{"compound": "MnFeIr4Ga8", "space_group": "C2/m", "method": "PET-OMat-S (machine-learned potential)", "bulk modulus B0 [GPa]": 142}
{"compound": "Ca₂ZrPbO₆", "space_group": "R3, no. 146", "method": "DFT-HSE06", "bulk modulus B0 [GPa]": 144}
{"compound": "MgPt₄Ni₂Pd₂", "space_group": "Imm2, no. 44", "method": "MACE-MPA-0 (machine-learned potential)", "bulk modulus B0 [GPa]": 180}
{"compound": "Cs₂PdAuO₄", "space_group": "Amm2, no. 38", "method": "SevenNet-l3i5 (machine-learned potential)", "bulk modulus B0 [GPa]": 28}
{"compound": "Fe₄Ir₄Mn₄Al₃Ga", "space_group": "P4̄3m, no. 215", "method": "DFT-r2SCAN", "bulk modulus B0 [GPa]": 150}
{"compound": "Hf₃Zr₂C₂N₃", "space_group": "I4mm, no. 107", "method": "DFT-PBEsol", "bulk modulus B0 [GPa]": 265}
{"compound": "Ca₃Ag₂Zn", "space_group": "P4/mmm, no. 123", "method": "MACE-MPA-0 (machine-learned potential)", "bulk modulus B0 [GPa]": 31}
{"compound": "V6CrOs4Ru", "space_group": "Imm2", "method": "DFT-PBEsol", "bulk modulus B0 [GPa]": 298}
{"compound": "Pd₃Rh₄PtAg₄", "space_group": "Cm, no. 8", "method": "MACE-MPA-0 (machine-learned potential)", "bulk modulus B0 [GPa]": 148}
{"compound": "Tl₅BiSe₄", "space_group": "C2/m, no. 12", "method": "DFT-PBEsol", "bulk modulus B0 [GPa]": 23}
{"compound": "Cr₂CoGe", "space_group": "F4̄3m, no. 216", "method": "DFT-PBEsol", "remark": "doubtful", "bulk modulus B0 [GPa]": 202}
{"compound": "ZnGeN2", "space_group": "R3m", "method": "PET-MAD-S 1.6 (machine-learned potential)", "bulk modulus B0 [GPa]": 160}
{"compound": "HfAu₄Hg", "space_group": "C2/m, no. 12", "method": "DFT-r2SCAN", "remark": "doubtful: it relaxed to a cell whose proportions differ from the given one's by over 8%", "bulk modulus B0 [GPa]": 117}
{"compound": "Ga₄AlP₃As₂", "space_group": "R3m, no. 160", "method": "DFT-PBEsol", "bulk modulus B0 [GPa]": 79}
{"compound": "BaV₂CoO₈", "space_group": "P3̄, no. 147", "method": "DFT-PBEsol", "remark": "doubtful", "bulk modulus B0 [GPa]": 35}
{"compound": "Sr2VInAl2S8", "space_group": "P-42m", "method": "DFT-r2SCAN", "bulk modulus B0 [GPa]": 37}
{"compound": "LaYMg4Cd2", "space_group": "P4/mmm", "method": "DFT-PBEsol", "bulk modulus B0 [GPa]": 47}
{"compound": "Y₂SnN", "space_group": "P6₃/mmc, no. 194", "method": "PET-OMat-S (machine-learned potential)", "bulk modulus B0 [GPa]": 90}
{"compound": "Ta₅Ni", "space_group": "Cmmm, no. 65", "method": "PET-OMat-S (machine-learned potential)", "bulk modulus B0 [GPa]": 191}
{"compound": "LaMn12", "space_group": "I4/mmm", "method": "DFT-PBEsol", "remark": "doubtful", "bulk modulus B0 [GPa]": 190}
{"compound": "MgSc3Au2", "space_group": "P4/mmm", "method": "PET-OMat-S (machine-learned potential)", "bulk modulus B0 [GPa]": 69}
{"compound": "Mn₂CrCo₆Ge₃", "space_group": "C2/m, no. 12", "method": "PET-OMat-S (machine-learned potential)", "bulk modulus B0 [GPa]": 179}
{"compound": "HgSb₂S₂Cl₂", "space_group": "C2/m, no. 12", "method": "PET-OMat-S (machine-learned potential)", "remark": "doubtful: it relaxed to a cell whose proportions differ from the given one's by over 8%", "bulk modulus B0 [GPa]": 7}
{"compound": "Pb₂SnSSe₂", "space_group": "Imm2, no. 44", "method": "DFT-PBEsol", "bulk modulus B0 [GPa]": 57}